Relaxed structures from a DFT study of the gas-phase protolysis SiCl(CH3)2(OCH3) + CH3OH → SiCl(CH3)(OCH3)2 + CH4

They can include metastable forms and fragments. Learned potentials proposed many of the starting structures.

A free molecule (3 C, 1 Cl, 9 H, 2 O and 1 Si atoms, singlet), relaxed in ωB97X-D3(BJ):
16
pbc="F F F"
C 2.311 0.369 -0.231
H 2.869 1.228 -0.632
H 2.604 -0.533 -0.796
H 2.583 0.228 0.828
O 0.926 0.636 -0.37
Si -0.264 -0.38 0.094
C -0.381 -1.911 -0.923
H -0.608 -1.656 -1.969
H -1.177 -2.567 -0.54
H 0.567 -2.471 -0.895
Cl 0.125 -0.91 2.058
O -1.672 0.422 0.021
C -1.914 1.644 0.705
H -1.214 2.427 0.372
H -1.811 1.511 1.795
H -2.943 1.963 0.482
